Calculations on the (100) surface of Fe5Si2B in I4/mcm with r²SCAN yield an E<sub>surf</sub> of 2.37 J m-2.
With r²SCAN+U, we obtain for Li<sub>2</sub>Cr<sub>2</sub>B<sub>4</sub>O<sub>9</sub>(OH)<sub>3</sub> in Pc, No. 7 a crystallographic density D<sub>x</sub> of 3.50 g/cm^3 and an energy relative to competing phases of 73 meV/atom.
Calculations on Cu<sub>3</sub>PdSbSe<sub>5</sub> in P4mm, No. 99 with r²SCAN+rVV10 yield a net magnetization of 0.00 μ_B/atom.
Calculations on TaNb<sub>7</sub>Mn<sub>16</sub>Sn<sub>8</sub> in I4mm, No. 107 with r²SCAN yield a crystallographic density D<sub>x</sub> of 8.22 g/cm^3, an energy relative to competing phases of 37 meV/atom, a cohesive energy E<sub>c</sub> of 4.17 eV atom⁻¹ and a N(E<sub>F</sub>) of 0.52 per eV per atom.
Calculations on BaYNiO<sub>4</sub> in P4/mmm, No. 123 with r²SCAN+U yield a crystallographic density D<sub>x</sub> of 5.55 g/cm^3 and an energy relative to competing phases of 178 meV/atom.
With r²SCAN+rVV10, we obtain for InSbO3 in P21/c a cell volume per atom of 15.9 Å^3/atom.
Calculations on Y<sub>2</sub>CuHfO<sub>6</sub> in P2<sub>1</sub>/c, No. 14 with r²SCAN yield a cell volume per atom of 12.1 Å^3/atom.
With r²SCAN, we obtain for Na<sub>2</sub>HgSiO<sub>4</sub> in Pc, No. 7 an E<sub>form</sub> of -1.98 eV atom⁻¹.
With r²SCAN+rVV10, we obtain for Hg2SnSiAs4 in I-4 an incompressibility of 64 GPa.
Calculations on the (110) surface of LiNbRu2 in Fm-3m with r²SCAN yield an E<sub>surf</sub> of 2.18 J m-2.
With r²SCAN, we obtain for the (121) face of ZrFe<sub>4</sub>Si<sub>2</sub> in Pnnm, No. 58 a vacuum work function of 4.28 eV.
With r²SCAN, we obtain for Zr<sub>2</sub>CuSi in P2<sub>1</sub>/m, No. 11 a cell volume per atom of 17.9 Å^3/atom.